1. monoclinic zirconia, pair made of a Ge atom occupying a Zr lattice site and a Mg atom occupying a Zr lattice site, charge -1, spin 1/2, about C1 symmetry, nucleus: O with 3 Zr at 2.12 to 2.16 Å and 1 O at 2.14 Å, 2.14 Å from the atom with the most spin: HSE06 (remark: this charge is never the stable one) isotropic part of the ¹⁷O hyperfine tensor -71.3 MHz, axial component of the ¹⁷O hyperfine tensor, (A∥ − A_iso)/2 -65.9 MHz, ¹⁷O NQCC -5.37 MHz, quadrupolar asymmetry parameter ηQ 0.26, Voronoi spin population of the atom 0.398 electrons, local s-channel spin population (PAW-sphere projection) 0.011 electrons
2. monoclinic hafnium oxide in P2_1/c, No. 14, pair made of a Sn atom occupying a Hf lattice site and the O self-interstitial, charge -1, spin 1/2, about C1 symmetry, nucleus: O with 2 O at 2.04 to 2.31 Å and 3 Hf at 2.10 to 2.34 Å, part of the defect and with the most spin: r2SCAN on HSE06 geometries (remark: this charge is never the stable one; in a test radical the isotropic part was over 25% off the all-electron value) isotropic part of the ¹⁷O hyperfine tensor -86.5 MHz, axial component of the ¹⁷O hyperfine tensor, (A∥ − A_iso)/2 -93.7 MHz
3. C-type yttrium oxide, Co atom occupying an Y lattice site, charge +2, spin 3, on the Y site with 6 O at a mean 2.28 Å, about C1 symmetry, nucleus: O with 3 Y at 2.25 to 2.35 Å, 2.85 Å from the atom with the most spin: r2SCAN on HSE06 geometries (remark: a lower, rearranged state exists; in a test radical the isotropic part was over 25% off the all-electron value) isotropic part of the ¹⁷O hyperfine tensor -13.9 MHz, axial component of the ¹⁷O hyperfine tensor, (A∥ − A_iso)/2 -18.6 MHz
4. sapphire (alumina), pair made of a Hf atom occupying an Al lattice site and a missing Al atom, charge +1, spin 3/2, about C1 symmetry, nucleus: O with 4 Al at 1.87 to 1.99 Å, 4.85 Å from the atom with the most spin: PBEsol on HSE06 geometries (remark: the ground state is unsure) isotropic part of the ¹⁷O hyperfine tensor -6.93 MHz, axial component of the ¹⁷O hyperfine tensor, (A∥ − A_iso)/2 -8.71 MHz, ¹⁷O NQCC 3.10 MHz, Voronoi spin population of the atom 0.159 electrons
5. hafnon (hafnium silicate), pair made of an Al atom occupying a Si lattice site and H at an interstitial site, charge +1, spin 1/2, about C1 symmetry, nucleus: O with 1 Si at 1.63 Å and 2 Hf at 2.12 to 2.33 Å, 2.67 Å from the atom with the most spin: PBEsol on HSE06 geometries isotropic part of the ¹⁷O hyperfine tensor -4.90 MHz, axial component of the ¹⁷O hyperfine tensor, (A∥ − A_iso)/2 -11.6 MHz, ¹⁷O NQCC 2.44 MHz, Voronoi spin population of the atom 0.073 electrons
6. A-lanthanum oxide, Fe atom occupying a La lattice site, charge +3, spin 2, about C1 symmetry, nucleus: O with 1 Fe at 1.71 Å and 3 La at 2.47 to 2.50 Å, 1.71 Å from the atom with the most spin: r2SCAN on HSE06 geometries (remark: this charge is never the stable one; a lower, rearranged state exists; in a test radical the isotropic part was over 25% off the all-electron value) isotropic part of the ¹⁷O hyperfine tensor -5.56 MHz, axial component of the ¹⁷O hyperfine tensor, (A∥ − A_iso)/2 5.47 MHz
7. B1 magnesium oxide, pair made of a B atom occupying a Mg lattice site and a F atom occupying an O lattice site, charge -1, spin 1/2, about Cs symmetry, nucleus: O with 5 Mg at 1.95 to 2.05 Å, 2.82 Å from the atom with the most spin: DD-PBE0 on HSE06 geometries isotropic part of the ¹⁷O hyperfine tensor -49.0 MHz, axial component of the ¹⁷O hyperfine tensor, (A∥ − A_iso)/2 -5.59 MHz, ¹⁷O NQCC 1.91 MHz, Voronoi spin population of the atom 0.050 electrons
8. quartz (silica) in P3_221, No. 154, pair made of an Al atom occupying a Si lattice site and a Ga atom occupying a Si lattice site, charge -1, spin 1/2, about C1 symmetry, nucleus: O with 1 Si at 1.58 Å and 1 Al at 1.71 Å, 2.71 Å from the atom with the most spin: HSE06 isotropic part of the ¹⁷O hyperfine tensor -8.58 MHz, axial component of the ¹⁷O hyperfine tensor, (A∥ − A_iso)/2 -6.43 MHz, ¹⁷O NQCC -3.50 MHz, quadrupolar asymmetry parameter ηQ 0.11, Voronoi spin population of the atom 0.034 electrons, local s-channel spin population (PAW-sphere projection) 0.001 electrons